A neutral lead-on-gold antisite defect (PbAu) in Au₂Pb (I4₁/amd) (under -0.8% of biaxial strain in the (001) plane, 24-atom cell, Pb-rich) was studied in MACE-MPA-0 (machine-learned potential), where its formation energy E_f equals 0.24 eV.
A neutral missing tellurium atom (VTe) (site 1 of 6) in MgZn₂Te₃ (Cm) (36-atom cell, from the pure elements) was studied in r2SCAN, where its formation energy E_f equals 3.49 eV.